Formula & Case & Functional & Surface-normal KE of MoF at 145.31 fs [eV] & Surface-normal KE of MoF at 187.81 fs [eV] & Surface-normal KE of MoF at 253.19 fs [eV] \\
\hline
initially bare Mo(110), then modified (added F: 4.8 per nm²) & recoil ejection of MoF from the surface, kick along the outward normal to the group MoF as a whole with ligands that it shared with its neighbours, which has 10 Mo-Mo, 1 Mo-F and 2 F-Mo bonds to the surface and whose Mo lies 1.37 Å below the highest atom, 0.84 nm² cell at 0 K, one trajectory after a recoil of 9.81 eV & r²SCAN molecular dynamics & 1.03 & 0.54 & 0.26 \\